First-principles data

| Compound | System | Theory | Remark | Imaginary wavenumber along the path with the sheet held still [cm-1] |
|---|---|---|---|---|
| one Kr atom on free-standing monolayer h-BN with a six-atom hole (one ring) whose 6 rim atoms each carry one H | at the TS for diffusion through the layer | r²SCAN+rVV10 | within the noise | 49 |
| one O2 molecule on free-standing pristine hexagonal bilayer SiO2 | at the transition state for passing through | r²SCAN+rVV10 | within the noise | 79 |